Computed values

[PBEsol] GaPd2Y in #194, at 9 GPa (remark: without LO-TO splitting): maximum zone-center phonon frequency (no LO-TO splitting) = 223 cm⁻¹
[rVV10] CrCu2S4 in #121, at 4 GPa (remark: without LO-TO splitting): maximum zone-center phonon frequency (no LO-TO splitting) = 461 cm⁻¹
[PET-OMAD-S+D3(BJ) (machine-learned potential)] GaCaH5 in #216 (remark: without LO-TO splitting): maximum zone-center phonon frequency (no LO-TO splitting) = 1910 cm⁻¹
[PBEsol] RbTlCuAuI4 in C2, -0.5% uniaxial strain along [100] (remark: without LO-TO splitting): maximum zone-center phonon frequency (no LO-TO splitting) = 248 cm⁻¹
[HSEsol] MoGe in #221, on the lattice of MoSi (remark: without LO-TO splitting): maximum zone-center phonon frequency (no LO-TO splitting) = 245 cm⁻¹
[PBEsol] GaRh2LaGe in #107 (remark: without LO-TO splitting): maximum zone-center phonon frequency (no LO-TO splitting) = 264 cm⁻¹
[MACE-MPA-0 (machine-learned potential)] CuRhTe4 in #10, at 2 GPa (remark: without LO-TO splitting): maximum zone-center phonon frequency (no LO-TO splitting) = 204 cm⁻¹
[r2SCAN] Rb2I2BrCl in Cm, +3.38% shear strain between [001] and [010] (remark: without LO-TO splitting): maximum zone-center phonon frequency (no LO-TO splitting) = 183 cm⁻¹
[r2SCAN] PbMg2S3 in #164 (remark: without LO-TO splitting): maximum zone-center phonon frequency (no LO-TO splitting) = 351 cm⁻¹
[PBEsol] La2AlGaO6 in R-3 (remark: without LO-TO splitting): maximum zone-center phonon frequency (no LO-TO splitting) = 729 cm⁻¹
[PBEsol] PdAg5 in #189, on the lattice of Ag5In (remark: without LO-TO splitting): maximum zone-center phonon frequency (no LO-TO splitting) = 157 cm⁻¹
[PET-OMAD-S (machine-learned potential)] L12 Cu3Pt, +1% uniaxial strain along [110] (remark: without LO-TO splitting): maximum zone-center phonon frequency (no LO-TO splitting) = 234 cm⁻¹
[PET-OMAD-S (machine-learned potential)] SnAg2SrSi in #107 (remark: without LO-TO splitting): maximum zone-center phonon frequency (no LO-TO splitting) = 293 cm⁻¹
[PBEsol] Bi2Ti4Sb5As in #38, +2.4% biaxial strain in the (010) plane, other dimensions held (remark: without LO-TO splitting): maximum zone-center phonon frequency (no LO-TO splitting) = 254 cm⁻¹
[MACE-MPA-0 (machine-learned potential)] Ga2Au2ScSr in #164, on the lattice of SrYAu2Ga2 (remark: without LO-TO splitting): maximum zone-center phonon frequency (no LO-TO splitting) = 164 cm⁻¹
[PBEsol] AlInSc2N4 in #99 (remark: without LO-TO splitting): maximum zone-center phonon frequency (no LO-TO splitting) = 734 cm⁻¹